Simulation summary

- (V_O + N) near the interface of amorphous SiO2 with overlying monoclinic HfO2(001), 0.8 Å into the monoclinic HfO2 from interface 2: DFT-HSE06 (remark: one site in one model; a lower state of another sort isn't counted; includes a wider rearrangement of the stack; not checked against measurements) energy required to remove the N atom to a free neutral atom at fixed defect charge +2 2.81 eV, binding energy (positive if bound) relative to a free N atom (Fermi level at the VBM of monoclinic HfO2) 6.11 eV